Computed values

When rhombohedral LaScH4 (space group R-3m, No. 166) is calculated with PET-OMat-S (machine-learned potential), the ΔHf is -0.59 eV/atom. When MgCd2Hg2S2Te3 (space group Cm) is calculated with PBE+D3(BJ) (remark: doubtful: it includes the strain energy of another functional's geometry), the ΔHf is -0.43 eV/atom. When tetragonal In2GeMoS8 (space group I-4m2, No. 119) is calculated with PBEsol, the ΔHf is -0.23 eV/atom. When B1 AgCl is calculated with PBE+D3 (remark: doubtful: it includes the strain energy of another functional's geometry), the ΔHf is -0.50 eV/atom. Experiment gives AgCl (Fm-3m) a formation enthalpy of -127 kJ/mol (298.15 K).